Calculated properties

| Compound | Space group | System | Method | Remark | Result |
|---|---|---|---|---|---|
| InAl3PAs3 | P3m1 | Se substituting for P (next to 3 Al and 1 In), 1 in 6 | DFT (LDA) | doubtful: it includes the strain energy of another functional's geometry | substitution energy 0.51 eV |
| Ag1 Cu2 | - | thin (11-20)-oriented layer, parent-cubic {211} orientation, thickness of about 8 Å, with replacement of the outermost silver by platinum | DFT-r2SCAN | - | DOS within ~0.2 eV of EF 0.265 states/eV per atom |
| MgCd4HgS6 | Cm | neutral Hg-on-Cd antisite (site 1 of 4), 36-atom cell, from the pure elements | r²SCAN+SOC | doubtful: it includes the strain energy of another functional's geometry | ΔEf 1.17 eV |
| Al1 In4 P1 Sb4(1 0 0) surface | Imm2 | 4.4 Å slab | HISS | doubtful: this k-mesh is coarse for a metal | E_vac − E_VBM 5.59 eV |
| Mg4 O8 Si1 Ti1 | C2/m | - | DD-PBE0 | - | calculated widest DOS gap near the Fermi level EF 5.729 eV; calculated ε(lowest unoccupied) − ε(highest occupied) 5.729 eV |
| Ni1 Ta1 Ti2(1 1 0) surface | P4/mmm | 8.4 Å slab | SOGGA | - | DOS within ~0.2 eV of EF 1.256 states/eV per atom |
| Au2 Ni1 Sn4(0 0 1) surface | C2/m | 17.3 Å slab | DFT-PBEsol | - | surface energy per unit area 1.04 J/m^2 |
| Bi4 Mg1 O8 | P-1 | Vac_Bi[0] (site 1 of 3), 26-atom supercell, referenced to the pure elements | DFT (LDA) | - | ΔEf 6.06 eV |